Computed values

r²SCAN+rVV10 on rev-vdW-DF2 geometries run on adsorbate-free Ir(111) surface, ordered monolayer of the carboxylic acid C12H24O3 (R-COOH → RCOO* + ½ H2, R = 11-hydroxyundecyl), 3.93 molecules per nm², 1 per cell (remark: not checked against measurements) finished: work function Φ of the uncoated substrate = 5.63 eV
HSE06 on r²SCAN geometries run on BAs (F-43m) with Si on 6.25% of the As sites (2.3×10²¹ cm⁻³), periodic array of neutral dopants, at the undoped r2SCAN lattice, no spin-orbit coupling (remark: this method missed its lab check) finished: calculated Eg(doped) − Eg(undoped), taken between host-like band edges = -0.150 eV
rev-vdW-DF2 run on bare (100) surface of MgO, ordered monolayer of the phosphonic acid C6H7O3P (R-PO(OH)2 → RPO3H* + H*, R = phenyl, H* on a surface anion), 3.25 molecules per nm², 2 per cell (remark: this kind of calculation missed its lab check) finished: monolayer thickness (top atom of the uncoated surface to top atom of the molecules, excluding H) = 6.5 Å
r²SCAN+rVV10 run on Si0.5Ge0.5(100)-(2×1), with one F on each dimer atom, etch step (*Ge)(*GeF)(*Si)SiF + F2(g) → (*GeF)(*Si)SiF2 + *GeF (F2 breaking the Si-Ge back bond), at the Si that starts bonded to F at 1.59, Si at 2.35, Ge at 2.39 and Ge at 2.47 Å, whose 2.39 Å bond breaks, 1.22 nm² cell (remark: one random arrangement of the alloy) finished: vibrational zero-point correction to the product energy with respect to the infinitely separated reactants = 0.06 eV
HSE06 ΔSCF on r²SCAN+rVV10 geometries run on hydroxylated wurtzite ZnO(0001) surface with 5.6 OH per nm² in bridge sites, C atom (bonded to O and 2 C) of intact adsorbed acetylacetone (enol), coverage 0.92 per nm² (remark: not checked against measurements; the slab has an unscreened polarization field; at best metastable, as a reacted form is lower; a bond of the surface opens; less sure, as electrons probably drifted into a level that the hole pulls down) finished: ΔBE(C 1s) vs. C bound to O and 2 C in Hacac(g), with bonds of 1.25, 1.43 and 1.50 Å to heavy atoms = -2.91 eV
RPBE//r²SCAN+rVV10 run on In₂O₃(111) (bixbyite, Ia-3, clean surface), etch step CCl4(g) → CCl3 (near the surface, with no covalent bond to it) + Cl (on 2 In), where the CCl3 is held as a cation (CCl4 breaking its C-Cl bond), 1.78 nm² cell (remark: not checked against measurements) finished: pre-reaction adsorption energy (negative = favorable) = 0.26 eV, reaction energy ΔEr (product relative to isolated reactants) = 0.49 eV
ωB97M-V//ωB97X-D3(BJ) run on gas-phase dissociation SbMe2Ph → SbMe2 + Ph (remark: not checked against measurements) finished: bond dissociation energy at 0 K = 2.96 eV
HSE06 run on baddeleyite-type hafnium oxide, O-site S paired with an interstitial F atom, charge 0, spin 1/2, on the O site with 3 Hf at a mean 2.08 Å, about C1 symmetry (remark: this charge is never the stable one) finished: spin population summed over all F atoms = 0.02 electrons, spin population summed over all Hf atoms = 0.04 electrons, spin population summed over all O atoms = 0.43 electrons, spin population summed over all S atoms = 0.52 electrons
r²SCAN-D4//ωB97X-D3(BJ) run on the gas-phase dissociative ionization e⁻ + CrCp(NH2) → Cr(NH2)⁺ + Cp + 2 e⁻ (remark: not checked against measurements) finished: thermochemical reaction threshold ΔE(0 K) = 10.33 eV
ωB97X-D3(BJ) run on the transition state of the gas-phase protolysis TaH3Cp2 + CH3OH → TaH3(CH3O)Cp + CpH, singlet path finished: d(Ta–C) of the breaking bond = 2.71 Å, breaking-bond Ta-C MBO = 0.57, d(H–O) of the breaking bond = 1.30 Å, breaking-bond H-O MBO = 0.33, d(Ta–O) of the forming bond = 2.01 Å, MBO(Ta···O) for the bond being formed = 0.72
HSE06 on r²SCAN geometries run on F-43m GaP host with boron incorporated at 3.12% of the gallium lattice positions (7.7×10²⁰ cm⁻³), periodic array of neutral dopants, at the undoped r2SCAN lattice, no spin-orbit coupling (remark: this method missed its lab check) finished: calculated Eg(doped) − Eg(undoped), taken between host-like band edges = -0.034 eV
r²SCAN+rVV10 run on bare GaAs(110) slab, etch step CH3Cl(g) → CH3 (on 1 As) + Cl (on 1 Ga) (CH3Cl breaking its C-Cl bond), 1.35 nm² cell (remark: not checked against measurements) finished: pre-reaction adsorption energy (negative = favorable) = -0.52 eV, reaction energy ΔEr (product relative to isolated reactants) = -1.51 eV
GGA-PBEsol run on BaTiO3 (space group P4mm), tetragonal perovskite structure, in tension along [111], other stresses relaxed (remark: the same calculation in r2SCAN missed its lab check; in r2SCAN the structure is unstable, or nearly so, even before it's strained; earlier instabilities weren't tested) finished: ideal strength in tension (first peak of the true stress vs. strain curve) = 13.6 GPa
ωB97M-V//ωB97X-D3(BJ) run on gaseous Ir(CO)(thf), name: carbonyl(tetrahydrofuran)iridium (remark: not checked against measurements) finished: ionization energy (adiabatic) = 7.10 eV
r²SCAN run on vacant Al site near the interface of SiO₂ on both polar faces of Al₀.₂₅Ga₀.₇₅N, 5.9 Å into the Al0.25Ga0.75N from interface 1, the metal face, (0001), of Al0.25Ga0.75N against SiO2, at a site bonded to 4 N (remark: one site in one model; a metastable level in HSE06; a broken-symmetry spin state; the same calculation in HSE06 missed its lab check) finished: +1/0 CTL relative to the Al₀.₂₅Ga₀.₇₅N VBM = 0.10 eV
r²SCAN+rVV10 run on Pca2_1 Hf₀.₅Zr₀.₅O₂ (001) slab in vacuum (6 cation layers), polar axis c, Hf and Zr in alternate planes, with 1 HF taken up on each face per 26 Å² cell, faces named by its polarization as cut (remark: not checked against measurements; the film left that phase as it relaxed, and what it became depends on the search) finished: cation sublattice layer spacing L1–L2 (L1 at the positive face of the polarization P) = 2.632 Å, cation sublattice layer spacing L3–L4 (L1 at the positive face of the polarization P) = 2.636 Å, cation sublattice layer spacing L5–L6 (L1 at the positive face of the polarization P) = 2.639 Å
transition-state theory with Eckart tunneling on ωB97M-V//ωB97X-D3(BJ) run on gas-phase proton-transfer ligand exchange between RuOF₄ and CH₃CH(CH₃)OH forming RuO(CH₃CH(CH₃)O)F₃ + HF (remark: this method missed its lab check on rates; overstated, as the saddle lies below the reactants) finished: log10 per-collision reaction probability (HPL, 100 °C) = -4.2, log10 per-collision reaction probability (HPL, 200 °C) = -4.6, log10 per-collision reaction probability (HPL, 300 °C) = -4.8, log10 per-collision reaction probability (HPL, 400 °C) = -5.0
r²SCAN run on additional nickel atom in the amorphous TiSi₂O₆ matrix, charge 0, mean over cells' lowest sites (remark: a learned potential made the glass; an electronic state is unsure) finished: net Bader charge of Ni = 0.37 e, total magnetisation = 0.0 Bohr magnetons
GGA-PBEsol run on diamond-cubic germanium, substitutional Mn atom, neutral, 3 unpaired electrons (remark: from a small supercell, whose images affect the defect strongly; the host's gap nearly or wholly closes in this functional) finished: Mn–Ge stretching force constant for the 3 nearest Ge neighbors = 6.4 eV/Å², k_stretch(Mn–Ge) for the 4th nearest Ge = 6.8 eV/Å²
LAK on r²SCAN geometries run on amorphous In-Ga-O with In:Ga = 3:1, In atom (neighbours O at 2.12, 2.17, 2.18, 2.21, 2.22 and 2.32 Å; nearest metal In at 3.27 Å; 5.33 Å from the defect) at an O vacancy holding one H (charge 0; as H on metal; the missing O was bonded to 2 In and 1 Ga; nearest metals In at 2.0 Å, Ga at 2.2 Å, Ga at 2.9 Å, In at 3.3 Å and In at 3.6 Å) (remark: not checked against measurements; a learned potential made the glass; it may ionize in a larger cell; the isotropic part lacks core polarization; this form is never the stable one in HSE06) finished: a_iso(¹¹⁵In) = 233 MHz, ¹¹⁵In HFCC (smallest-magnitude principal component) = 230 MHz, middle eigenvalue of the In-115 hyperfine matrix (ordered by magnitude) = 230 MHz, largest-magnitude eigenvalue of the In-115 hyperfine matrix = 240 MHz
GGA-PBEsol run on SiO₂(101) (α-cristobalite, 4.9 single silanols/nm²), band of the bend of OH bonded to Si (mixed with the Si-O stretch of OH bonded to Si; motion of the slab's own bonds; the higher in wavenumber of 2 such; 2 modes per cell) at the reacting site after the step O-SiMe3* + AlCl3 → O-AlCl2* + SiMe3Cl (earlier: SiMe3(NMe2) binds at O-H and loses NMe2 as HNMe2), 1.6 nm² cell (remark: not checked against measurements; the product may have lower forms) finished: IR intensity per cell with the field normal to the surface = 5.0 km/mol
PBEsol on HSE06 geometries run on HfO₂ film on the In-terminated InP(001) substrate, interstitial H (charge +1; at the interface; nearest its centre are H at 0.0 Å, O at 1.0 Å and In at 2.6 Å) in a stack (remark: atoms' shifts narrowly missed their lab check; one small model of the interface) finished: defect-induced initial-state ΔEB(P 2p) for one atom at a distance of 3.0 Å from the defect center = 0.14 eV, defect-induced initial-state ΔEB(O 1s) for one atom at a distance of 3.2 Å from the defect center = 0.21 eV, defect-induced initial-state ΔEB(In 3d) for one atom at a distance of 3.2 Å from the defect center = 0.14 eV, defect-induced initial-state ΔEB(O 1s) for one atom at a distance of 3.3 Å from the defect center = 0.33 eV, defect-induced initial-state ΔEB(O 1s) for one atom at a distance of 3.6 Å from the defect center = 0.19 eV, defect-induced In 3d XPS binding energy shift in the initial-state approximation, averaged over 2 atoms located 3.7 Å from the center of the defect = 0.17 eV
HSE06 run on beta-gallium oxide, Ga-site Fe paired with Ga-site Sn, charge +1, spin 5/2, on the Ga site with 6 O at a mean 2.00 Å and the Ga site with 6 O at a mean 2.00 Å, about C1 symmetry, nucleus: O with 2 Ga at 1.84 Å and 1 Fe at 1.93 Å, 1.93 Å from the atom with the most spin finished: a_iso(¹⁷O) = -16.3 MHz, ¹⁷O anisotropic HFCC A_aniso (A∥ = A_iso + 2A_aniso) = -1.98 MHz, ¹⁷O quadrupole coupling constant = 5.73 MHz, EFG asymmetry (Vxx − Vyy)/Vzz = 0.18, ∫(ρ↑ − ρ↓) dV over the atom's Voronoi cell = 0.125 electrons, s-projected spin magnetization within the atom's PAW sphere = 0.010 electrons
LDA on r²SCAN+rVV10 geometries run on a free-standing (110) film of 6 cation layers cut from rutile (P42/mnm) TiO2, 2×1 cell, bare, doped with 2 Gd for Ti and 1 O vacancy per 38 Å² cell, dopants in the second cation layer (remark: not checked against measurements) finished: solution energy (taking up bixbyite Gd2O3 and giving off rutile TiO2) = 0.491 eV per Gd, doping-induced shift of the dopant-side vacuum level relative to the far-side vacuum level = 0.30 eV
a collision-limit estimate on r²SCAN-D4//PBE0-D3(BJ) run on gas-phase reaction InCl2(Me-amd) → InCl2 + Me-amd, Me-amd: N,N'-dimethylacetamidinato (remark: not checked against measurements) finished: log10 of the upper-bound first-order rate constant (s⁻¹) in the high-pressure limit at 200 °C = -14.8, log10 of the upper-bound first-order rate constant (s⁻¹) in the high-pressure limit at 300 °C = -8.7, log10 of the upper-bound first-order rate constant (s⁻¹) in the high-pressure limit at 400 °C = -4.4
PBEsol (partly with r²SCAN force constants) + T-matrix and Boltzmann transport run on 4H-SiC (space group P63mc), La on C's site, 4H polytype, hexagonal (h) C site, charge +3, La relaxed off the site, no free-carrier scattering, averaged over directions (remark: the same calculation in r2SCAN missed its lab check on dopants that give free carriers; the defect's scattering is probably a little low; rough, as it's largely extrapolated to long waves; from a small supercell, whose images affect the defect strongly) finished: κ_lat(300 K) at a defect concentration of 1×10²¹ cm⁻³ = 27.2 W/m·K
PBE0-D3(BJ)//ωB97X-D3(BJ) run on gas-phase dissociative electron attachment e⁻ + Ge(hmds)(OH) → Ge(hmds) + OH⁻, hmds: bis(trimethylsilyl)amido (remark: not checked against measurements) finished: thermochemical reaction threshold ΔE(0 K) = 2.64 eV
LC-ωPBE-D3(BJ)/SMD//B3LYP-D4 run on the aqueous cleavage of the Si-O bond of SiF3-OAl(OH)3⁻ (a cluster model of a silicate of Al) by HF, 3 further explicit waters, etchant at 1 mol/L, an alternative to the lowest path found, associative path (remark: this method missed its lab check; the metal has fewer neighbors than in many solids, so may react far more easily than its film; the metal may hold too few waters; forms with a further bridge, which can be much lower, were left out) finished: overall free-energy barrier ΔG‡ (25 °C, largest climb from the reactants or any earlier minimum) = 36.9 kJ mol⁻¹
r²SCAN+rVV10 on rev-vdW-DF2 geometries run on bare θ-TaN(0001), Ta termination, ordered monolayer of the carboxylic acid C5H10O2 (R-COOH → RCOO* + ½ H2, R = butyl), 5.38 molecules per nm², 2 per cell (remark: not checked against measurements; the uncoated surface has a lower, rebuilt form; a carboxylate has bent over, and binds through its carbon too) finished: per-molecule reaction energy ΔEr (from the uncoated surface and gaseous reactant, ΔEr < 0 favorable) = -3.15 eV
r²SCAN with semicore states run on amorphous In-Zn-O with In:Zn = 1:2, Zn atom (bonded to 4 O at 1.96 to 2.02 Å), defect-free, quenched sample 6 (remark: such values missed their lab check; a learned potential made the glass) finished: C_Q(⁶⁷Zn) = 28.8 MHz
TASK run on interstitial H near the interface of GeO2 on Ge(001), 0.1 Å into the Ge from interface 2, bonded to 1 O at charge +1, bonded to 1 O at charge -1 (remark: one site in one model; the H stays a proton, with its electrons on the stack's own atoms; the same calculation in HSE06 missed its lab check) finished: ε(+1/-1) − E_VBM, Ge = 0.35 eV
r²SCAN run on additional tin atom in the amorphous Ta₂O₅ matrix, charge +2, mean over cells (remark: a learned potential made the glass) finished: QTAIM charge of Sn at the start of migration = 1.53 e, net spin moment at the start of migration = 0.0 Bohr magnetons, Sn nearest-neighbor distance before migration = 2.13 Å, strain energy of the glass in the initial state of migration = 1.65 eV